Simulation summary

According to G0W0@ωB97X-D3(BJ)//ωB97X-D3(BJ), gaseous CH3F (name: fluoromethane) (remark: not checked against measurements) has a binding energy of occupied level 4 counted down from the HOMO, degenerate levels counted once of 23.6 eV and a binding energy of occupied level 5 counted down from the HOMO, degenerate levels counted once of 37.4 eV.